Bi8Te3 (R-3m) was studied in r2SCAN+rVV10, where its imaginary part of the interband dielectric function at 3 eV equals 11 and its imaginary part of the interband dielectric function at 5 eV equals 2.9.
Within r²SCAN, TiP-type HfP is found to have an imaginary part of the interband dielectric function at 3 eV of 8.8 and an imaginary part of the interband dielectric function at 5 eV of 11.
Sc5GaAl2 (I4/mcm) was studied in r²SCAN, where its imaginary part of the interband dielectric function at 3 eV equals 9.4 and its imaginary part of the interband dielectric function at 5 eV equals 7.0.
Within r²SCAN, SrLaAl4 (F-43m) is found to have an imaginary part of the interband dielectric function at 3 eV of 13 and an imaginary part of the interband dielectric function at 5 eV of 7.2.